Compound & Space group & Functional & Remark & ΔH_f [eV/atom] & experimental value \\
\hline
orthorhombic Cd4PbTe5 & Imm2, No. 44 & DFT-LDA & doubtful: it includes the strain energy of another functional's geometry & -0.3 & - \\
rhombohedral CdPb3S2Se2 & R-3m, No. 166 & PET-OMat-S (machine-learned potential) & - & -0.5 & - \\
monoclinic WTa3N4 & C2, No. 5 & DFT (PBEsol) & - & -1.1 & - \\
tetragonal In3Sr2Ba & P4/mmm, No. 123 & DFT (PBEsol) & - & -0.4 & - \\
tetragonal Yb4H4Br3Cl & I4mm, No. 107 & r2SCAN meta-GGA & - & -1.6 & - \\
α-cristobalite germanium oxide & P41212, No. 92 & MACE-MPA-0 (machine-learned potential) & - & -1.8 & GeO2 (phase not stated): formation enthalpy = -580 kJ/mol (298 K) \\
monoclinic K2Rb4AsP & C2/m, No. 12 & DFT (PBEsol) & - & -0.2 & - \\
monoclinic In2AlSc2Y3N8 & P2/m, No. 10 & optB88-vdW & doubtful: it includes the strain energy of another functional's geometry & -1.5 & - \\